DFT results

At the r2SCAN level, WZn7Ge8As12P4 (P1) shows a modulus of rigidity of 43 GPa and a Young's modulus of elasticity of 108 GPa.
At the r2SCAN level, Ir2Ge5 (C2/c) shows a modulus of rigidity of 66 GPa and a Young's modulus of elasticity of 172 GPa.
At the r2SCAN+rVV10 level, GeMoO2 (R-3m) shows a modulus of rigidity of 84 GPa and a Young's modulus of elasticity of 214 GPa.
At the r2SCAN level, Ag2P3 (C2/m) shows a modulus of rigidity of 21 GPa and a Young's modulus of elasticity of 57 GPa.
According to r2SCAN, Mg13In3 (Amm2) has a modulus of rigidity of 17 GPa and a Young's modulus of elasticity of 44 GPa.
According to r2SCAN+rVV10, spinel CdSc2S4 has a modulus of rigidity of 26 GPa and a Young's modulus of elasticity of 70 GPa.
At the r2SCAN level, IrB2 (Pmmn) shows a modulus of rigidity of 107 GPa and a Young's modulus of elasticity of 286 GPa.
According to r2SCAN, LaZr4N5 (I4/m) has a modulus of rigidity of 129 GPa and a Young's modulus of elasticity of 324 GPa.